Simulation summary

Formula  Space group  expt.  Method  Static k value
Cd3BeSe4  P-43m  -  r2SCAN  9.8
SrThN2  R-3m  -  r2SCANh  54.8
Ca2Hf7O16  R-3  -  PBE0  17.8
Li2Ga7  Cm  -  r2SCAN  30.2
vaterite-type GdBO3  C2/c  -  r2SCAN, with HSE06's ε∞  12.0
K2CuNbSe4  Fddd  -  HSEsol  8.6
BaZnF4  Cmc21  -  r2SCAN+rVV10  11.4
scheelite ZrGeO4  -  -  PBE0  16.5
Hf2ON2  P1  -  HSE06  23.2
double perovskite Ba2MgWO6  Fm-3m  static permittivity 19 (complex perovskite, at microwave frequency)  r2SCAN0  20.1
Pb2Ti3O8  C2/m  -  r2SCAN  61.6
Ga2SiTe  I-42d  -  r2SCANh  13.8
MgCdTe2  P-4m2  -  HSEsol  8.5
Cd4TeSe3  P-43m  -  B3LYP  10.9
CuPt-ordered GaAlAs2  R3m  -  r2SCANh  11.2
SrSnGeO5  C2/c  -  r2SCAN  11.2